Calculated properties

ZrTaV₄ in F-43m, neutral vanadium vacancy defect, 24-site supercell; r2SCAN; average outward displacement of the defect's nearest neighbors -0.150 Å; maximum displacement of a host atom from its unrelaxed position 0.183 Å
L12 Fe₃Ga in Pm-3m; PBEsol; magnetic moment per atom 1.71 Bohr magnetons per atom
Ti₂Mn₃Si in P6₃/mmc; r2SCAN; average DOS within approximately ±0.4 eV of the Fermi level 1.027 states/eV per atom
V₄PS₈ in F-43m, indium-for-vanadium substitution, 1 out of 8; BEEF-vdW (remark: doubtful); total spin magnetic moment of the cell 1.219 μ_B
Sr2MgGa3Sn4 in P-4m2, neutral Sn vacancy (site 3 of 3), 30-atom cell; PBEsol (remark: doubtful: a label or description may not fit the structure that was computed); average DOS within approximately ±0.4 eV of the Fermi level 0.434 states/eV per atom
BaMnP₂Se₈ (10-10) in P-3, 10.5 Å thick; r2SCAN+rVV10; E_vac − E_CBM 5.58 eV
GeBi₂S₄ in R-3m; HLE17 (remark: doubtful); m_h* (harmonic average over directions) 0.606 m₀
Na2S2O7 in P-1, neutral O vacancy (site 2 of 7), 44-atom cell; HSE06; average outward displacement of the defect's nearest neighbors -0.127 Å; maximum displacement of a host atom from its unrelaxed position 0.407 Å
Ti₃VO₈ (010) in Immm, 9.7 Å thick; r2SCAN; E_vac − E_CBM 6.17 eV
MgScCu₂ in Fm-3m; r2SCAN; lattice parameter along the a axis 6.347 Å; mass density 5.100 g/cc; mean nearest-neighbour distance 2.748 Å; shortest nearest-neighbor distance 2.748 Å
β-HgS in F-43m, N substituting for S, 1 in 16; HSE06; substitution energy 4.39 eV
As₂O₃, germanium-for-arsenic substitution (site 2 of 2) in a sheet, 1 out of 8; r2SCAN; total spin magnetic moment of the cell 1 μ_B; largest local magnetic moment (spin contribution) 0.144 μ_B
Ag₅Sn in R32, magnesium-for-silver substitution (next to 10 Ag and 2 Sn), 1 out of 20; PET-MAD-S 1.6 (machine-learned potential); substitution energy -0.47 eV
CdGeO₃ perovskite in Pnma; HSE06; theoretical E_g 2.99 eV
ordered Cd₀.₂Hg₀.₄Zn₀.₄Se in F222, antimony-for-selenium substitution (next to 2 Hg and 2 Zn), 1 out of 15; PBEsol+D3(BJ) (remark: doubtful: it includes the strain energy of another functional's geometry); substitution energy 1.96 eV
TiCu₃S₄ in P-43m, neutral hydrogen interstitial, supercell size: 32 atoms, reference: pure elements; HSE06 (remark: doubtful: it includes the strain energy of another functional's geometry); formation energy E_f -0.40 eV
IrAl₃ (110) in Pnma, 7.8 Å thick; rMS-RPBEl; average DOS within approximately ±0.2 eV of the Fermi level 0.348 states/eV per atom
MnIr₃ in P6₃/mmc; PBEsol (remark: not the ground state); ΔE_f -0.14 eV atom⁻¹
Ta₃B₂ in P4/mbm, tungsten-for-tantalum substitution (12-fold site), 1 out of 18; PBEsol; average DOS within approximately ±0.4 eV of the Fermi level 0.253 states/eV per atom
PbGeI₄ in C2/m, atomically thin sheet, 4 ML; HISS+SOC; E_vac − E_VBM 6.59 eV
Mg₂NiO₃ in P-3m1; HSE06; cell volume per atom 9.2 Å³/atom
ordered In₀.₆Al₀.₄P₀.₆Sb₀.₄ (11-20) in R3m, 4.2 Å thick; HSE06; E_vac − E_CBM 3.49 eV
Cs3RbAu4O4 in Imm2; LDA (remark: doubtful: it includes the strain energy of another functional's geometry); E_mix (ref. RbAuO and CsAuO, both I4/mmm) 4.075 meV atom⁻¹
FeCo2B, (010) film, about 10 Å thick; PBEsol; magnetic moment per atom 1.17 Bohr magnetons per atom